| compound | symmetry | system | theory | result |
|---|---|---|---|---|
| ZrHfO$_4$ | Cmmm, no. 65 | tungsten atom occupying a zirconium lattice site (W$_{Zr}$) | r2SCAN | distance from the W atom to its nearest neighbour, O (charge -3) 2.05 Å; displacement of the W atom from the lattice site (charge -3) 0.25 Å |
| rhombohedral TiBaO$_3$ | - | tungsten atom occupying a titanium lattice site (W$_{Ti}$) | HSE06 | distance from the W atom to its nearest neighbour, O (charge +2) 1.88 Å; displacement of the W atom from the lattice site (charge +2) 0.17 Å; distance from the W atom to its nearest neighbour, O (charge +1) 1.87 Å; displacement of the W atom from the lattice site (charge +1) 0.16 Å |